First-principles data

We ran transition-state theory on ωB97M-V//r2SCAN+rVV10 on the reaction AsH3 → AsH2* + H* (with the H going to the surface's O) on amorphous Al2O3 surface bearing 7.2 OH groups per nm² (1.11 nm² cell, gas at 10 Pa) (remark: r2SCAN+rVV10 missed its lab check on sticking probabilities; a lower path may exist; one patch of a glass that a learned potential made; the product can fall back, so it assumes a further step that takes 1 s; the slab has a lower form) and found that its log10 of the net rate per site in s⁻¹, ignoring competing reactions (150 °C) is -12.2, its log10 of the net rate per site in s⁻¹, ignoring competing reactions (250 °C) is -11.9, its log10 of the net rate per site in s⁻¹, ignoring competing reactions (350 °C) is -11.8 and its log10 of the net rate per site in s⁻¹, ignoring competing reactions (450 °C) is -11.6. When the reaction C7H5O2* + H* → PhCOOH at a full inhibitor layer of benzoic acid (bound by PhCOOH + NH2* → C7H5O2* + NH3; 4.3 per nm²) on amorphous Si3N4 with 4.3 NH2 and 4.3 NH per nm² (1.16 nm² cell) is calculated with transition-state theory on r2SCAN+rVV10 (remark: this method missed its lab check on layers' densities and losses; its edge-sharing tetrahedra may be unusually reactive; one patch of a glass that a learned potential made; other bonds change too; the loss may only thin the layer; the saddle may be that of another motion; the slab has a lower form), the log10 of the net rate per site in s⁻¹, ignoring competing reactions (150 °C) is -22.4, the log10 of the net rate per site in s⁻¹, ignoring competing reactions (250 °C) is -14.4, the log10 of the net rate per site in s⁻¹, ignoring competing reactions (350 °C) is -9.1 and the log10 of the net rate per site in s⁻¹, ignoring competing reactions (450 °C) is -5.2. We ran transition-state theory on optB88-vdW//r2SCAN+rVV10 on the reaction [CH3O3S]* + Ru(tmm)(CO)3 → [CH3O3S]Ru(tmm)(CO)2* + CO (Ru(tmm)(CO)3 = tricarbonyl(trimethylenemethane)ruthenium) at a full inhibitor layer of methanesulfonic acid (bound by MeSO3H + OH* → CH3SO3* + H2O; 3.4 per nm²), less one molecule per cell, on amorphous SiO2 surface bearing 4.1 OH groups per nm² (1.45 nm² cell, gas at 10 Pa) (remark: not checked against measurements; an unconfirmed saddle; one patch of a glass that a learned potential made; the slab has a lower form; with estimated vibrations) and found that its log10 of the net rate per site in s⁻¹, ignoring competing reactions (150 °C) is -13.3, its log10 of the net rate per site in s⁻¹, ignoring competing reactions (250 °C) is -11.1 and its log10 of the net rate per site in s⁻¹, ignoring competing reactions (350 °C) is -9.6. We ran transition-state theory on optB88-vdW//r2SCAN+rVV10 on the reaction [C6H6N]* + MoO2Cl2 → Cl* + [C6H6N]MoO2Cl at a full inhibitor layer of aniline (bound by aniline + OH* → C6H6N* + H2O; 4.3 per nm²) on amorphous InGaZnO4 surface bearing 6.9 OH groups per nm² (1.16 nm² cell, gas at 10 Pa) (remark: not checked against measurements; from a constrained structure, not a true saddle; one patch of a glass that a learned potential made; the slab has a lower form; with estimated vibrations) and found that its log10 of the net rate per site in s⁻¹, ignoring competing reactions (250 °C) is -1.5, its log10 of the net rate per site in s⁻¹, ignoring competing reactions (400 °C) is -1.2 and its log10 of the net rate per site in s⁻¹, ignoring competing reactions (550 °C) is -0.9. When the reaction [C4H9N]H* + HfCl4 → [C4H9N]HfCl3* + HCl at a full inhibitor layer of butylamine (bound by BuNH2 → C4H10N* + ½ H2; 2.5 per nm²) on bare Ru(0001) surface (1.57 nm² cell, gas at 10 Pa) is calculated with transition-state theory on optB88-vdW//r2SCAN+rVV10 (remark: not checked against measurements; from a constrained structure, not a true saddle; the products lie above the transition state; the separated products may be too high; with estimated vibrations), the log10 of the net rate per site in s⁻¹, ignoring competing reactions (150 °C) is -10.6, the log10 of the net rate per site in s⁻¹, ignoring competing reactions (250 °C) is -8.3 and the log10 of the net rate per site in s⁻¹, ignoring competing reactions (350 °C) is -6.7. We ran transition-state theory on r2SCAN+rVV10 on the reaction [C5H4N]* + HfCl4 → Cl* + [C5H4N]HfCl3* at a full inhibitor layer of pyridine (bound by pyridine → C5H4N* + ½ H2; 4.6 per nm²) on bare Mo(110) surface (1.54 nm² cell, gas at 10 Pa) (remark: not checked against measurements; the product can fall back, so it assumes a further step that takes 1 s; with estimated vibrations) and found that its log10 of the net rate per site in s⁻¹, ignoring competing reactions (150 °C) is -5.6, its log10 of the net rate per site in s⁻¹, ignoring competing reactions (250 °C) is -7.1 and its log10 of the net rate per site in s⁻¹, ignoring competing reactions (350 °C) is -8.1. When the reaction [C4H9S]* + Ru(EtCp)2 → EtCp* + [C4H9S]Ru(EtCp) (Ru(EtCp)2 = bis(ethylcyclopentadienyl)ruthenium) at a full inhibitor layer of butanethiol (bound by BuSH + OH* → C4H9S* + H2O; 3.0 per nm²) on hydroxylated m-ZrO2(-111) slab carrying 4.5 bridging OH per nm² (1.33 nm² cell, gas at 10 Pa) is calculated with transition-state theory on ωB97M-V//r2SCAN+rVV10 (remark: not checked against measurements; no saddle was found; the products lie above the transition state; with estimated vibrations), the log10 of the net rate per site in s⁻¹, ignoring competing reactions (150 °C) is -36.1, the log10 of the net rate per site in s⁻¹, ignoring competing reactions (250 °C) is -28.4 and the log10 of the net rate per site in s⁻¹, ignoring competing reactions (350 °C) is -23.1. We ran transition-state theory on ωB97M-V//r2SCAN+rVV10 on the reaction Ru(tmm)(CO)3 → Ru(tmm)(CO)2* + CO (Ru(tmm)(CO)3 = tricarbonyl(trimethylenemethane)ruthenium) at a full inhibitor layer of ethanol (bound by EtOH + OH* → C2H5O* + H2O; 4.7 per nm²) on amorphous Ta2O5 surface bearing 4.7 OH groups per nm² (1.27 nm² cell, gas at 10 Pa) (remark: not checked against measurements; a surface atom is drawn up, over an unknown barrier; from a constrained structure, not a true saddle; one patch of a glass that a learned potential made; the final products' energy is unknown; the slab has a lower form; with estimated vibrations) and found that its log10 of the net rate per site in s⁻¹, ignoring competing reactions (150 °C) is -39.1, its log10 of the net rate per site in s⁻¹, ignoring competing reactions (250 °C) is -31.8 and its log10 of the net rate per site in s⁻¹, ignoring competing reactions (350 °C) is -26.8. We ran transition-state theory on optB88-vdW//r2SCAN+rVV10 on the reaction Hf(NMe2)4 → HfC8H24N4(H2)* (in which the surface's O-H bond parts, with what it took from the surface in brackets; Hf(NMe2)4 = tetrakis(dimethylamido)hafnium) at a full inhibitor layer of acetic acid (bound by AcOH + OH* → C2H3O2* + H2O; 3.4 per nm²), less one molecule per cell, on amorphous WO3 with 4.1 OH per nm² (a model of tungsten's native oxide) (1.46 nm² cell, gas at 10 Pa) (remark: not checked against measurements; one patch of a glass that a learned potential made; with estimated vibrations) and found that its log10 of the net rate per site in s⁻¹, ignoring competing reactions (150 °C) is 3.9, its log10 of the net rate per site in s⁻¹, ignoring competing reactions (250 °C) is 3.1 and its log10 of the net rate per site in s⁻¹, ignoring competing reactions (350 °C) is 1.8. When the reaction N-H* + BCl3 → N-BCl2* + HCl on amorphous Si2N2O with 1.7 NH2, 3.4 OH and 3.4 NH per nm² (1.18 nm² cell, gas at 10 Pa) is calculated with transition-state theory on r2SCAN+rVV10 (remark: this method missed its lab check on sticking probabilities; includes a surface proton's move; its edge-sharing tetrahedra may be unusually reactive; one patch of a glass that a learned potential made; the adsorbed by-product has given its proton to another atom; the slab has a lower form; with estimated vibrations), the log10 of the net rate per site in s⁻¹, ignoring competing reactions (150 °C) is 4.2, the log10 of the net rate per site in s⁻¹, ignoring competing reactions (250 °C) is 4.3, the log10 of the net rate per site in s⁻¹, ignoring competing reactions (350 °C) is 4.3 and the log10 of the net rate per site in s⁻¹, ignoring competing reactions (450 °C) is 4.2. When the reaction BuNH2 → C4H10N* + H* (by C-H scission; BuNH2 = butylamine) on bare Cu(111) surface (0.88 nm² cell, gas at 10 Pa) is calculated with transition-state theory on rev-vdW-DF2//r2SCAN+rVV10 (remark: this method missed its lab check on sticking probabilities; assumes that the H is carried off; the product is barely a minimum), the log10 of the net rate per site in s⁻¹, ignoring competing reactions (150 °C) is -1.5, the log10 of the net rate per site in s⁻¹, ignoring competing reactions (250 °C) is -1.2, the log10 of the net rate per site in s⁻¹, ignoring competing reactions (350 °C) is -0.9 and the log10 of the net rate per site in s⁻¹, ignoring competing reactions (450 °C) is -0.7. When the reaction Hf(NMe2)4 → Hf(NMe2)3* + NMe2* (with further changes of bonds; Hf(NMe2)4 = tetrakis(dimethylamido)hafnium) on hydroxylated m-HfO2(-111) (2.3 terminal OH/nm², 2.3 bridging OH/nm²) (1.31 nm² cell, gas at 10 Pa) is calculated with transition-state theory on r2SCAN+rVV10 (remark: this method missed its lab check on sticking probabilities; other bonds change too; with estimated vibrations), the log10 of the net rate per site in s⁻¹, ignoring competing reactions (150 °C) is 2.9, the log10 of the net rate per site in s⁻¹, ignoring competing reactions (250 °C) is 4.0, the log10 of the net rate per site in s⁻¹, ignoring competing reactions (350 °C) is 4.0 and the log10 of the net rate per site in s⁻¹, ignoring competing reactions (450 °C) is 4.0. We ran transition-state theory on optB88-vdW//r2SCAN+rVV10 on the reaction N-H* + RuO4 → N* and (RuO4·H)* on TiN(111) with NH adsorbed at full coverage in the would-be N positions of the next layer (0.93 nm² cell, gas at 10 Pa) (remark: r2SCAN+rVV10 missed its lab check on sticking probabilities; a structure isn't fully relaxed; includes a rearrangement of the surface; the product can fall back, so it assumes a further step that takes 1 s) and found that its log10 of the net rate per site in s⁻¹, ignoring competing reactions (150 °C) is 0.3, its log10 of the net rate per site in s⁻¹, ignoring competing reactions (250 °C) is 0.4, its log10 of the net rate per site in s⁻¹, ignoring competing reactions (350 °C) is 0.4 and its log10 of the net rate per site in s⁻¹, ignoring competing reactions (450 °C) is 0.5. When the reaction [C2H3O2]* + HfCl4 → Cl* + [C2H3O2]HfCl3* at a full inhibitor layer of acetic acid (bound by AcOH + OH* → C2H3O2* + H2O; 4.1 per nm²), less one molecule per cell, on amorphous TiO2 surface bearing 4.1 OH groups per nm² (1.46 nm² cell, gas at 10 Pa) is calculated with transition-state theory on optB88-vdW//r2SCAN+rVV10 (remark: not checked against measurements; one patch of a glass that a learned potential made; the product can fall back, so it assumes a further step that takes 1 s; with estimated vibrations), the log10 of the net rate per site in s⁻¹, ignoring competing reactions (150 °C) is 2.6, the log10 of the net rate per site in s⁻¹, ignoring competing reactions (250 °C) is 0.8 and the log10 of the net rate per site in s⁻¹, ignoring competing reactions (350 °C) is -1.4. We ran transition-state theory on rev-vdW-DF2//r2SCAN+rVV10 on the reaction Mo(CO)6 → Mo(CO)6* (between the inhibitors) at a full inhibitor layer of 2,2,6,6-tetramethyl-3,5-heptanedione (enol) (bound by Hthd → C11H19O2* + ½ H2; 1.3 per nm²) on bare W(110) surface (1.48 nm² cell, gas at 10 Pa) (remark: not checked against measurements; from a constrained structure, not a true saddle; its electronic state is in doubt; the top may be a constrained point on the way into the layer; with estimated vibrations) and found that its log10 of the net rate per site in s⁻¹, ignoring competing reactions (150 °C) is -13.2, its log10 of the net rate per site in s⁻¹, ignoring competing reactions (250 °C) is -11.1 and its log10 of the net rate per site in s⁻¹, ignoring competing reactions (350 °C) is -9.6. We ran transition-state theory on ωB97M-V//r2SCAN+rVV10 on the reaction Si-H* + SiH3Cl → Si-SiH3* + HCl on Si(110), with one H on each top Si atom (1.25 nm² cell, gas at 10 Pa) (remark: r2SCAN+rVV10 missed its lab check on sticking probabilities; with estimated vibrations) and found that its log10 of the net rate per site in s⁻¹, ignoring competing reactions (150 °C) is -26.8, its log10 of the net rate per site in s⁻¹, ignoring competing reactions (250 °C) is -21.6, its log10 of the net rate per site in s⁻¹, ignoring competing reactions (350 °C) is -17.9 and its log10 of the net rate per site in s⁻¹, ignoring competing reactions (450 °C) is -15.3.